Computed values

According to RPBE//rev-vdW-DF2, CH3CH* + O* → CH3C* + OH* on Ru(10-11) has a transition-state energy relative to the separately adsorbed reactants of 1.08 eV.